{"formula": "La4AsPSe2", "sg": "No. 5", "xc": "AM05", "remark": "doubtful: it includes the strain energy of another functional's geometry", "energy of formation [eV per atom]": -1.85}